DFT results

Task: estimate the r2SCAN result for a (10-10)-oriented surface of ReB3 (P6_3/mmc).
Answer: WF 5.11 eV

Q: What does r²SCAN, for the best-conducting or the mean polarisation give for 2H-TaS2?
A: The lowest plasmon energy ħω_p (highest-conductivity or averaged polarization) is 1.16 eV.

Q: What does r2SCAN give for ZrO (C2/m)?
A: The K0 is 176 GPa.

Q: What does r²SCANh give for BaTaNbO6 (P3)?
A: The electronic dielectric constant is 3.67, the minimum optical phonon frequency at q = 0 is 68 1/cm and the ω_max(Γ) with LO–TO splitting is 797 1/cm.

Q: What does r2SCAN give for Pd3Zn (P4/mmm) (spin-orbit: if heavy)?
A: The 300 K resistivity of 8-nm-wide square nanowires from r2SCAN, corrected for spin-orbit interaction where applicable is 10.7 μΩ cm.

Q: What does strained cells' stresses (r²SCAN+rVV10) give for AgCd2InS4 (Cm)?
A: The longitudinal modulus CL as entered in AMSET is 78 GPa.

Task: estimate the r²SCAN+rVV10 result for Cs3InSb2 (Ibam).
Answer: atomic volume 46.1 A^3/atom

Q: What does r2SCAN give for BaIr2Sn2 (P2_1/c)?
A: The net spin moment is 0.00 μB/atom.

Q: What does r²SCAN+U give for PbCu2O2 (C2/c)?
A: The ρ is 8.06 g/cm3 and the energy relative to competing phases is 1 meV/atom.

Q: What does r2SCAN give for a (10-11)-oriented surface of Pb3Sb4O9 (R3c)?
A: The surface energy per unit area is 0.30 J/m^2.

Q: What does r2SCAN give for TaNb9O (P4/mmm)?
A: The atomic volume is 16.9 A^3/atom.

Task: estimate the PBEsol result for the (010) surface of La5Pd4S (Immm).
Answer: WF 2.60 eV

Task: estimate the r2SCAN result for SrLa2Si2S2 (R-3m) (spin-orbit: if heavy).
Answer: 300 K resistivity of 8-nm-wide square nanowires from r2SCAN, corrected for spin-orbit interaction where applicable 37.7 μΩ cm

Task: estimate the Boltzmann equation in r²SCAN, with Tl's mass set to 115 result for TlInS2 (R-3m) (temperature: 300, mass of: Tl, mass: 115.0).
Answer: mean relative phonon linewidth at 300 K (BTE, r2SCAN, one element's mass changed) 9.52 %

Q: What does G0W0@r²SCAN give for Sr7Al6HfO18 (R-3) (start: r²SCAN)?
A: The lowest direct r2SCAN+G0W0 bandgap is 6.32 eV and the r2SCAN-based G0W0 direct–fundamental gap difference is 0.03 eV.

Q: What does r²SCAN+rVV10 give for RhAsSe (Pca2_1)?
A: The heat of formation is -0.69 eV atom⁻¹.

Task: estimate the r2SCAN result for CoBO3 (P-31c).
Answer: heat of formation -1.85 eV atom⁻¹

Task: estimate the r²SCAN's bands fitted to HSE06's (with spin-orbit coupling) result for Cd2Te3O8 (C2).
Answer: electronic band gap used (HSE06 hybrid functional, spin-orbit effects included) 4.53 eV

Task: estimate the r²SCAN+D4 result for BiSeBr (Pnma).
Answer: ρ 6.71 g/cm3 and energy relative to competing phases -20 meV/atom
As measured, BiSeBr (Pnma) has a density of 6.94 g/cm³ (298 K, X-ray).

Q: What does r2SCAN give for Li3Mn4Co5Sb4 (P-43m)?
A: The largest atomic magnetic moment is 3.64 μ_B, the saturation magnetisation μ_0M_s is 0.97 T, the abs((N_↑ − N_↓)/(N_↑ + N_↓)) at EF is 39 % and the lowest energy among non-FM spin configurations, referenced to FM is 25 meV per magnetic atom.

Q: What does r²SCAN+rVV10 give for the (11-20) surface of Na2SnGeI3Br3 (R3)?
A: The surface energy per unit area is 0.19 J/m^2.

Task: estimate the r²SCAN+rVV10 result for Cs3In5Cl12 (Im-3m).
Answer: spin polarization of the current (negative for minority spin) 0.00 %, √⟨v_F²⟩ 7.85 10⁵ m/s, minimum plasma frequency over all directions 2.99 eV, ρ0λ 46.2 10⁻¹⁶ Ω m², ρλ along the best axis 46.2 10⁻¹⁶ Ω m² and resistivity times electron mean free path along the axis where the product is largest 46.2 10⁻¹⁶ Ω m²

Q: What does r2SCAN give for ordered Mg0.2Zn0.8S (I-4)?
A: The calculated bandgap is 2.96 eV.

Task: estimate the r2SCAN result for a (11-21)-oriented surface of MoAl2 (P6_222).
Answer: WF 4.53 eV